According to r2SCAN, Ga2STe2 (space group Imm2) (at 4 GPa) has a static dielectric constant κ of 11.8.